Q: What does TM give for an antimony-for-arsenic substitution (SbAs) in tetragonal BaScAs [P4/nmm] (substituted fraction x = 1/8)?
A: The D(E) averaged from about 0.4 eV below to about 0.4 eV above E_F is 1.046 states/eV per atom.

Q: What does GAM give for a (11-20)-oriented beta-diniobium carbide surface (d_slab = 5.4 Å)?
A: The workfunction is 3.43 eV.

Task: estimate the optB88-vdW result for a (100)-oriented monoclinic LiBa2AlS4 surface [P2_1/m] (d_slab = 13.7 Å).
Answer: ionization potential (IP) 5.34 eV

Task: estimate the DFT-LDA result for a rhenium-for-gold substitution (ReAu) (next to 10 Au and 2 Sn) in zeta′-Au5Sn (substituted fraction x = 1/20).
Answer: D(E) averaged from about 0.4 eV below to about 0.4 eV above E_F 0.407 states/eV per atom